* GaAlN2 (#8), Cm ordering, 44% unlike pairs: PBE+D2 (remark: doubtful: it includes the strain energy of another functional's geometry) configurational energy relative to the ordered Cm structure containing 56% unlike pairs 1.208 meV/atom
* MgZnO2 (Cm): TPSS (remark: doubtful: it includes the strain energy of another functional's geometry) configurational energy relative to the ordered Cm structure containing 56% unlike pairs 0.676 meV/atom